Calculations on C_O near the a-SiO2/a-InGaZnO4 interface (at a depth of 2.2 Å in amorphous InGaZnO4 from interface 2) with HSE06 hybrid DFT (remark: one site in one model; a metastable level; includes a wider rearrangement of the stack; an unsure charge correction; this method missed its lab check) yield a transition level above valence band of amorphous InGaZnO4 (+3/+2) of 1.16 eV. Calculations on near-interfacial O_i defect in an a-Al2O3/a-InGaZnO4 stack (3.0 Å inside amorphous InGaZnO4 from interface 2, coordinated by 1 In, 1 O and 1 Zn in the 0 charge state and by 1 Al, 2 In and 1 Zn in the -2 state) with TASK (remark: one site in one model; a metastable level in HSE06; the glass itself may hold the carrier; includes a wider rearrangement of the stack; not converged with the cell's size; its depth differs with its charge; the same calculation in HSE06 missed its lab check) yield a transition level above valence band of amorphous InGaZnO4 (-1/-2) of 0.39 eV. With TASK, we obtain for C on O's site with added F near the interface of amorphous HfO2 on amorphous InGaZnO4 (3.1 Å into the amorphous InGaZnO4 from interface 1) (remark: one site in one model; one charge is only metastable; includes a wider rearrangement of the stack; an unsure charge correction; the same calculation in HSE06 missed its lab check) a transition level above valence band of amorphous InGaZnO4 (+5/+3) of 2.92 eV.